First-principles data

When trigonal SrMg₂As₂ (P3̄m1) is calculated with WC, the computed smallest direct gap is 1.467 eV. When a two-dimensional structure of gallium(II) telluride is calculated with DFT-PBEsol (remark: without LO-TO splitting), the maximum zone-center phonon frequency (no LO-TO splitting) is 289 cm^-1. We ran BLYP on rhombohedral Ga₂Al₃P₅ (R3m) and found that its heat of formation is -0.71 eV/atom. When tetragonal RhCo₃Ni₄Al₈ (P4/mmm) (+2.4% strain along [001], no Poisson relaxation) is calculated with DFT-PBEsol, the N(E) within ~0.4 eV of E_F is 0.507 states/eV per atom. When PbMg5S3Se3 (Cm) (at 2 GPa) is calculated with DFT-r2SCAN, the computed bandgap energy is 2.51 eV. When cubic BaCaTi₂O₆ (Fm3̄m) is calculated with GLLB-SC, the computed smallest direct gap is 3.889 eV. When Hf3ZrO8 (Pmm2) (+2.25% biaxial strain in the (100) plane) is calculated with DFT-PBEsol (remark: doubtful), the electron effective mass is 1.17 m0. We ran DFT-PBE on cubic CuGaAl (F4̄3m) (remark: without LO-TO splitting) and found that its maximum zone-center phonon frequency (no LO-TO splitting) is 249 cm^-1. We ran DFT-r2SCAN on orthorhombic HfSn₃Se₈ (Cmmm) (under 1.5 GPa pressure) and found that its volume is 25.4 Å3/atom. We ran DFT-PBEsol on tetragonal MgNiTe₂ (P4̄m2) and found that its density ρ is 5.119 g cm⁻³, its mean nearest-neighbor separation is 2.547 Å, its length of lattice vector a is 4.361 Å, its cell parameter along the c axis is 5.768 Å and its Ni-site bond length averaged over the 4 nearest neighbours is 2.468 Å. We ran DFT (LDA) on trigonal SrSiCO (P3m1) and found that its computed bandgap energy is 0.00 eV. When tetragonal HfNbCN (P4/mmm) is calculated with DFT-PBEsol, the N(E) within ~0.2 eV of E_F is 0.350 states/eV per atom and the mean magnitude of the group velocity on the Fermi surface is 8.005 10⁵ m/s.